First-principles data

1. InGaZnO₄ in a low-density amorphous state at 4.75 g/cm³, O atom (bonded to 2 In and 1 Zn; to 2 In and 2 Zn without the defect; 2.31 Å from the defect) at an O vacancy (charge +2; the missing O was bonded to 2 In and 1 Ga; nearest metals In at 2.1 Å, In at 2.3 Å, Ga at 2.7 Å, Ga at 3.3 Å and Ga at 3.9 Å): r2SCAN meta-GGA (remark: not checked against measurements; a learned potential made the glass; without the cell's charged background, about 0.2 eV higher per unit of positive charge; with the core hole its sign may differ) O 1s binding energy shift in the initial-state approximation, relative to the O mean in the pristine film -0.14 eV, initial-state O 1s core-level binding energy shift relative to the same atom in the defect-free structure 0.15 eV